Computed values

crystal  space group  case  method  remark  result  expt.
SnZn2SiN4  Pmn21  (110) face, 8.4 Å film  MACE-MPA-0 (machine-learned potential)  -  E_surf 1.33 J m⁻²  -
Ag2CuAl2  Imm2  (010) surface, 5.6 Å film  r2SCAN  -  DOS near EF (about ±0.2 eV) 0.411 states/eV per atom  -
vanadium tetraphosphide (VP4)  C2/m  (001) face, 14.6 Å film  MACE-MPA-0 (machine-learned potential)  -  E_surf 1.37 J m⁻²  -
CoSrSi  P4/nmm  (100) face, 9.7 Å film  HSEsol  doubtful: it includes the strain energy of another functional's geometry  E_surf 1.28 J m⁻²  -
alpha-gallium(III) oxide  R-3c  (0001) face, 6.7 Å film  r2SCAN  -  E_vac − E_CBM 3.58 eV  Ga2O3 (C2/m): electron affinity = 4 eV (approximate)
Sr2Sb2Te  I4/mmm  (101) face, 4.2 Å film  HISS  -  VBM depth below vacuum 3.74 eV  -
NiSr2Ge  R3m  (11-20) face, 10.5 Å film  HSE06  doubtful: it includes the strain energy of another functional's geometry  E_surf 0.67 J m⁻²  -
FeZr2Hf4As2  Amm2  -  HSE06  -  ΔEf -0.55 eV atom⁻¹  -
CuSc2S  -  thin (110)-oriented layer, about 10 Å thick (on the ordered crystal's own axes)  BEEF-vdW  -  calculated band-gap energy 0.00 eV  -
NiPdPtMo  P4mm  (110) face, 7.7 Å film  r2SCAN+rVV10  -  work function 4.92 eV  -
W3TaSi8  C2/m  (001) face, 7.9 Å film  r2SCAN  -  E_surf 2.41 J m⁻²  -
Al9CoRuMo  R3  Au(Co), 1 in 4  SevenNet-0 (machine-learned potential)  -  substitutional energy 0.01 eV  -